W4MoC5 (Amm2)
functional: r²SCAN
electron-phonon coupling constant λ: 0.162
electrons' mean free path at 300 K: 23.28 nm

InAuNiSn (P3m1), +1.5% biaxial strain in the (11-20) plane
functional: GGA-PBEsol
electron-phonon coupling constant λ: 0.391
electrons' mean free path at 300 K: 10.87 nm

WC-type niobium nitride, -2% isotropic strain within the (10-10) plane
functional: GGA-PBEsol
remark: doubtful
electron-phonon coupling constant λ: 0.106
electrons' mean free path at 300 K: 21.89 nm
measured: unstrained NbN (phase not stated): electron–phonon coupling constant 0.95 (femtosecond pump-probe reflectivity)

ordered PdGe$_{0.5}$Si$_{0.5}$ (No. 26), using the Ni$_{2}$GeSi cell parameters
functional: GGA-PBEsol
electron-phonon coupling constant λ: 0.233
electrons' mean free path at 300 K: 16.55 nm

C1 N2 Nb1 Ta2 (No. 40)
functional: r²SCAN
electron-phonon coupling constant λ: 0.357
electrons' mean free path at 300 K: 8.241 nm

WRhCu4 (F-43m)
functional: r²SCAN
electron-phonon coupling constant λ: 0.808
electrons' mean free path at 300 K: 1.788 nm

Ni2CuAl (Pmmm)
functional: r²SCAN
electron-phonon coupling constant λ: 0.137
electrons' mean free path at 300 K: 21.27 nm

bcc tungsten, uniaxial [110] strain of +1.5%
functional: r²SCAN
electron-phonon coupling constant λ: 0.258
electrons' mean free path at 300 K: 19.05 nm
measured: unstrained W (Im-3m): electron–phonon coupling constant 0.26 (femtosecond pump-probe reflectivity)